Computed values

DFT-HSE06 run on (100)-oriented Hf2Zr2CN surface (Cmmm, no. 65), 15.1 Å thick film finished: calculated band gap = 0.00 eV